RbGdAgTe3 (rubidium gadolinium silver telluride) (No. 63) / r2SCAN+rVV10 / net moment 1.12 μB/atom
intermetallic Ni2RhAl3 (No. 123) / r²SCAN / unscreened plasma energy of free electrons 5.79 eV / least unscreened plasma energy over polarisations 5.73 eV / lowest plasmon 19.67 eV / plasmonic quality −ε1/ε2 at 633 nm 0.34 / sunlight absorbed by an opaque piece 40 % / daylight through a 10 nm film 42 %
Y4SnSbN (Cmcm) / r2SCAN+rVV10 / calculated band gap with spin-orbit coupling 0.00 eV
ScNbSnC (scandium niobium tin carbide) (No. 186) / r²SCAN / nearest neighbours (Nb–C) 2.21 Å / nearest neighbours (Sc–C) 2.26 Å / nearest neighbours (Nb–Sn) 2.99 Å